Computed values

TaMoSe3Te (P3m1), -0.5% uniaxial strain along [1-100] by rev-vdW-DF2 -> density of states within about 0.2 eV of the Fermi level 0.603 states/eV per atom, energy relative to the unstrained cell 0.284 meV/atom, uniaxial stress, positive in tension -0.590 GPa
orthorhombic Hg2ZnSe2Te (Immm) by PBE -> density of states within about 0.2 eV of the Fermi level 0.456 states/eV per atom